1. Re3C [P-3m1]: r²SCAN bulk modulus B_0 412 GPa
2. RbGeCl3 [Ama2]: HSEsol total magnetic moment per atom 0.00 Bohr magnetons per atom
3. Au2SnBi [P-6m2]: r²SCAN average volume per atom 24.5 Å^3/atom
4. tetragonal TlS [I4/mcm]: HSEsol E_f -0.26 eV atom⁻¹ [lab value: formation enthalpy = -52.72 kJ/mol (298 K)]
5. Cu3PS4 [I-42m]: AFQMC on cohesion (against r²SCAN+rVV10) AFQMC correction to the cohesive energy -0.19 eV atom⁻¹
6. Rb2PdP2 [Cmcm]: r²SCAN+rVV10 total magnetic moment per atom 0.00 Bohr magnetons per atom
7. Co3MnF12 [P-1]: HSE06 E_f -2.37 eV atom⁻¹
8. Ba2LuNbO6 [Fm-3m]: a fit to the RPA's screening (on r²SCAN's bands) inverse screening length μ 1.43 Å⁻¹
9. MnTcO3 [R32]: r²SCAN+U energy of the lowest non-altermagnetic order relative to the lowest altermagnetic order 35.7 meV per magnetic atom, average altermagnetic spin splitting 0.038 eV, maximum altermagnetic splitting ΔE_max 0.36 eV
10. ZnNi2O4 [I41/amd]: HSE06 HSE06 band gap 1.63 eV
11. MnAg11O2 [P2/m]: r²SCAN maximum local magnetic moment 3.30 μB, magnitude of the spin polarization at the Fermi level 5 %
12. MgCoSe2 [R3m]: HSE06 calculated smallest direct gap 3.22 eV